{"formula": "LiNbO3-type MnSnO3", "xc": "RPBE+U", "net moment [μB/atom]": 0.00}